1. bare Cu(111), surface Cu atom (bonded to 9 Cu, and to O of the adsorbate; level with the adsorbate-free surface's top heavy atom) beside reacted MoOCl4 (split into Cl3MoO (on Cu) and Cl (on Cu)), coverage 1.14 per nm²: r2SCAN on r2SCAN+rVV10 geometries (remark: other products may be lower) Bader charge on Cu in the ground state 0.13 e, Q_Bader of Cu (final state, incl. core-hole charge) 0.63 e
2. one additional Cu atom in an sp²-bonded amorphous BN network, in charge state +1, mean value across supercells: r2SCAN (remark: the glass is a bond-switching model; the guest binds to a flaw of the glass in some cells) Bader net charge q_B of Cu at the initial site of the migration path 0.61 e, initial-state total magnetic moment for migration 0 μB, nearest-neighbour distance of Cu in the initial state of migration 1.85 angstrom, E_strain(IS) of the amorphous host, migration -1.18 eV
3. Ta2N (P-31m), interstitial Cu: r2SCAN Bader charge on Cu -0.99 e, μ(Cu) 0.0 μB, relaxation volume ΔV_rel 11.3 Å³, minimum Cu-Ta distance 2.35 angstrom, minimum Cu-N distance 2.55 angstrom
4. Cu atom inserted into amorphous La₂Si₂O₇, q = -1, ensemble mean over amorphous models, lowest-energy site in each: r2SCAN (remark: a learned potential made the glass) Bader charge of Cu -0.14 e, total magnetic moment 0 μB
5. TiN (Fm-3m), Cu on Ti's site: r2SCAN Bader charge on Cu 0.77 e, μ(Cu) 0.0 μB, relaxation volume ΔV_rel 0.3 Å³, minimum Cu-N distance 2.17 angstrom
6. Cu atom inserted into amorphous Y₂O₃, in charge state 0, mean value across supercells: r2SCAN (remark: a learned potential made the glass; charge or spin leaves the guest in some cells) Bader net charge q_B of Cu at the initial site of the migration path 0.26 e, initial-state total magnetic moment for migration 1 μB, nearest-neighbour distance of Cu in the initial state of migration 1.88 angstrom, E_strain(IS) of the amorphous host, migration -0.46 eV
7. substitutional Cu on the Ru site in amorphous Ru₈₀P₂₀, averaged over the different sites: r2SCAN (remark: a learned potential made the glass) Bader charge of Cu 0.12 e, V_B(Cu) 11.0 Å³, Cu magmom 0.0 μB, distance from Cu to its nearest neighbor 2.34 angstrom
8. baddeleyite-type HfO₂, copper at an interstitial site, charge +1, atom: Cu with 4 O at 1.91 to 2.44 Å and 4 Hf at 2.57 to 2.84 Å, part of the defect: r2SCAN ground-state Bader charge of Cu 0.64 e
9. substitutional Cu on the W site in amorphous W₅₀Si₂₀N₃₀, averaged over the different sites: r2SCAN (remark: a learned potential made the glass) Bader charge of Cu 0.24 e, V_B(Cu) 11.8 Å³, Cu magmom 0.0 μB, distance from Cu to its nearest neighbor 1.97 angstrom
10. one Cu atom on free-standing pristine monolayer 1T-PtSe2, where it lands: r2SCAN+rVV10 Bader charge of Cu 0.41 e, minimum Cu–Se distance 2.39 angstrom
11. interstitial Cu in amorphous SiBCN containing 8% H, in charge state +1, mean value across supercells: r2SCAN (remark: the glass is a bond-switching model; the guest binds to a flaw of the glass in some cells) Bader net charge q_B of Cu at the initial site of the migration path 0.48 e, initial-state total magnetic moment for migration 0 μB, nearest-neighbour distance of Cu in the initial state of migration 1.94 angstrom, E_strain(IS) of the amorphous host, migration 0.42 eV
12. Cu₂O (Pn3̄m), nitrogen on the oxygen site, charge -1, atom: Cu with 1 N at 1.81 Å and 1 O at 1.87 Å, 1.8 Å from the defect: r2SCAN ground-state Bader charge of Cu 0.47 e, change in Cu Bader charge relative to the perfect crystal -0.08 e
13. Ta (Im3̄m), copper at an interstitial site: r2SCAN Bader charge on Cu -1.14 e, μ(Cu) 0.0 μB, relaxation volume ΔV_rel 18.7 Å³, minimum Cu-Ta distance 2.25 angstrom
14. InN (P6₃mc), Cu_i at the (101̄0) IDB*, q = +1: r2SCAN net atomic charge of Cu from Bader analysis, lowest-energy site in the fault 0.41 e, nearest-neighbor distance of Cu at the most stable fault site 1.912 angstrom, Bader charge on Cu in the bulk-like region far from the fault 0.40 e, Cu nearest-neighbour distance far from the fault plane 2.067 angstrom
15. substitutional Cu on the Ta site in amorphous Ta₃₆Si₁₄N₅₀, averaged over the different sites: r2SCAN (remark: a learned potential made the glass) Bader charge of Cu 0.57 e, V_B(Cu) 10.7 Å³, Cu magmom 0.0 μB, distance from Cu to its nearest neighbor 2.00 angstrom
16. WSi₂ (I4/mmm), copper on the silicon site: r2SCAN Bader charge on Cu -0.18 e, μ(Cu) 0.0 μB, relaxation volume ΔV_rel 0.7 Å³, minimum Cu-Si distance 2.50 angstrom, minimum Cu-W distance 2.66 angstrom
17. IrO₂ (P4₂/mnm), interstitial copper (Cuᵢ) diffusion: r2SCAN (remark: a structure wasn't relaxed in its final electronic state) copper Bader net charge in the minimum-energy state 0.90 e, magnetic moment of Cu in the lowest-energy state 0.0 μB, defect-induced volume change upon relaxation, lowest-energy state 9.6 Å³, shortest Cu-O distance in the lowest-energy state 1.96 angstrom, shortest Cu-Ir distance in the lowest-energy state 2.49 angstrom
18. Nb₂N (P3̄1m), copper on the niobium site: r2SCAN Bader charge on Cu -0.04 e, μ(Cu) 0.0 μB, relaxation volume ΔV_rel -2.2 Å³, minimum Cu-N distance 2.25 angstrom, minimum Cu-Nb distance 2.80 angstrom
19. NbN (P6̄m2), vacancy-mediated copper diffusion, Nb-site substitutional–vacancy pair, vacancy also on the Nb site: r2SCAN QTAIM (Bader) net atomic charge of Cu at the saddle point 0.55 e, transition-state copper magnetic moment 0.01 μB, V_rel (saddle point) -4.0 Å³, shortest Cu-N interatomic distance at the saddle point 2.27 angstrom, shortest Cu-Nb interatomic distance at the saddle point 2.82 angstrom
20. NiSi (Pnma), interstitial copper (Cuᵢ) diffusion, lattice constants ordered as b < a < c: r2SCAN QTAIM (Bader) net atomic charge of Cu at the saddle point -0.24 e, transition-state copper magnetic moment 0.0 μB, V_rel (saddle point) 15.8 Å³, shortest Cu-Si interatomic distance at the saddle point 2.15 angstrom, shortest Cu-Ni interatomic distance at the saddle point 2.24 angstrom
21. alpha-quartz SiO2 (P3221), Sn on Si's site next to interstitial Cu, charge +1, atom: Cu with 2 O at 1.89 to 1.92 Å, part of the defect: r2SCAN ground-state Bader charge of Cu 0.71 e
22. Ta₄N₃ (I4/mmm), vacancy-mediated copper diffusion, ordered compound, not a random alloy, X_Ta–V_Ta pair (X = migrating atom): r2SCAN QTAIM (Bader) net atomic charge of Cu at the saddle point 0.14 e, transition-state copper magnetic moment 0.0 μB, V_rel (saddle point) -2.7 Å³, shortest Cu-N interatomic distance at the saddle point 2.29 angstrom, shortest Cu-Ta interatomic distance at the saddle point 2.62 angstrom
23. MoP (P6̄m2), interstitial copper (Cuᵢ) diffusion: r2SCAN copper Bader net charge in the minimum-energy state -0.30 e, magnetic moment of Cu in the lowest-energy state 0.0 μB, defect-induced volume change upon relaxation, lowest-energy state 12.9 Å³, shortest Cu-P distance in the lowest-energy state 2.08 angstrom, shortest Cu-Mo distance in the lowest-energy state 2.54 angstrom
24. Au (Fm3̄m), Cu_Au at the unstable stacking fault along the 1/6[112̄] slip path on (111): r2SCAN QTAIM charge of Cu in the site adjacent to the fault plane 0.43 e, nearest-neighbour distance of Cu at the site closest to the fault plane 2.782 angstrom, Bader charge on Cu in the bulk-like region far from the fault 0.44 e, Cu nearest-neighbour distance far from the fault plane 2.858 angstrom, relaxation volume far from the fault -5.0 Å³